At the PBEsol level, ScRhH in P4/mmm shows a net magnetic moment of 0.0 μB per atom. According to optB86b-vdW, WSeS in P-6m2 has a net magnetic moment of 0.0 μB per atom. At the r2SCAN level, Sr$_{2}$LuTaO$_{6}$ in P2$_{1}$/c shows a net magnetic moment of 0.0 μB per atom. According to r2SCAN, LaCdSbO in P4/nmm has a net magnetic moment of 0.0 μB per atom. At the r2SCAN level, Pt$_{2}$Ga$_{7}$Si in P-4m2 shows a net magnetic moment of 0.0 μB per atom. According to r2SCAN+rVV10, RbAuC4 in Pmma has a net magnetic moment of 0.0 μB per atom. At the PBEsol level, LuMg$_{2}$Ni in Fm-3m shows a net magnetic moment of 0.0 μB per atom. According to vdW-DF3-opt2, MgInCl$_{3}$ in R-3 has a net magnetic moment of 0.0 μB per atom. According to r2SCAN, TiCr2 in Fd-3m has a net magnetic moment of 0.0 μB per atom. According to r2SCAN+rVV10, CsHICl in P4/mbm has a net magnetic moment of 0.0 μB per atom. According to r2SCAN+rVV10, Rb$_{2}$HgTe$_{2}$ in C2/m has a net magnetic moment of 0.0 μB per atom. At the LDA level, SrLa$_{2}$Cd$_{2}$H$_{2}$ in I4/mmm shows a net magnetic moment of 0.0 μB per atom. According to PBEsol, Mg$_{2}$RhAs in Fm-3m has a net magnetic moment of 0.0 μB per atom. According to HSE06, Cs$_{2}$LiTaS$_{4}$ in Fddd has a net magnetic moment of 0.0 μB per atom. At the r2SCAN+D4 level, MoS$_{2}$ in P-6m2 shows a net magnetic moment of 0.0 μB per atom. According to r2SCAN+D4, ZnNBr$_{2}$ in P2/m has a net magnetic moment of 0.0 μB per atom. According to r2SCAN, Al4SiC4 in P63mc has a net magnetic moment of 0.0 μB per atom. At the r2SCAN level, Tc$_{3}$C in P6$_{3}$/mmc shows a net magnetic moment of 0.0 μB per atom. At the r2SCAN+D4 level, GeI$_{2}$ in R-3m shows a net magnetic moment of 0.0 μB per atom. At the r2SCAN+rVV10 level, BiSbS$_{2}$I$_{2}$ in Pmn2$_{1}$ shows a net magnetic moment of 0.0 μB per atom. At the r2SCAN level, LaRhSbO in P4/nmm shows a net magnetic moment of 0.0 μB per atom. At the rev-vdW-DF2 level, BaBiPo2Te in P4/nmm shows a net magnetic moment of 0.0 μB per atom. At the r2SCAN level, RbBiB$_{2}$O$_{6}$ in Ama2 shows a net magnetic moment of 0.0 μB per atom. At the HSE06 level, Ba$_{2}$SrTeO$_{6}$ in R-3 shows a net magnetic moment of 0.0 μB per atom. At the r2SCAN+rVV10 level, colquiriite LiCaAlF$_{6}$ shows a net magnetic moment of 0.0 μB per atom. At the r2SCAN+rVV10 level, BaSe2 in C2/c shows a net magnetic moment of 0.0 μB per atom. At the PBE level, Rh$_{6}$PbAs$_{4}$ in P-6m2 shows a net magnetic moment of 0.0 μB per atom. According to rev-vdW-DF2, AuSe$_{6}$Br$_{2}$ in P-1 has a net magnetic moment of 0.0 μB per atom. According to PBE, La$_{2}$CuPdO$_{2}$ in R3m has a net magnetic moment of 0.0 μB per atom. At the r2SCAN level, Cu8Zn9NiS18 in P31m (remark: the magnetic order is undecided) shows a net magnetic moment of 0.0 μB per atom. At the r2SCAN level, SrLaAu$_{4}$ in Imm2 shows a net magnetic moment of 0.0 μB per atom. At the r2SCAN level, SrRu$_{2}$ in Fd-3m shows a net magnetic moment of 0.8 μB per atom.